Calculations on N on O's site in amorphous InGaZnO4 of low density (4.75 g/cm³) (at an O site originally bonded to Zn at 2.06 Å, In at 2.07 Å, In at 2.09 Å) with r²SCAN (remark: a learned potential made the glass; not checked against measurements, and a related check on crystals missed; a single hole may be bound too weakly; one site in one model) yield a (+/0) level's depth below the conduction band minimum of 1.03 eV, a (0/-) level's depth below the conduction band minimum of 0.39 eV, a (+/0) level relative to the valence band maximum of 0.05 eV and a (0/-) level relative to the valence band maximum of 0.69 eV.